Task: estimate the r2SCAN+rVV10 result for an F atom (bonded to Si of the surface; one of 2 alike) of reacted NF3 (split into FN (on Si) and 2 × F (on Si)) on H-covered Si(100)-p(2×1) with all dimers doubly occupied (one H per dimer Si) (coverage 0.85 per nm²) (remark: other products may be lower).
Answer: bond length between adsorbate F and surface Si 1.59 Å and z − z(top heavy atom of the adsorbate-free surface) 2.5 Å